compound; space group; theory; result
MnRu5Al4; P4/mmm; DFT-PBEsol; "electronic DOS in a window of about ±0.2 eV centered on the Fermi energy 0.734 states/eV per atom; spin polarisation in the vicinity of the Fermi level 19.67 %; largest single-site spin moment (m_max) 2.489 Bohr magnetons; MCA energy (positive for easy-axis anisotropy) 0.000 meV atom⁻¹; magnetocrystalline anisotropy energy per unit volume (positive values favor an easy axis) -0.004 MJ/m³; orbital moment of the most magnetic element 0.024 Bohr magnetons"
Cu₃Bi; Pmmn; DFT (r2SCAN); electronic DOS in a window of about ±0.2 eV centered on the Fermi energy 0.357 states/eV per atom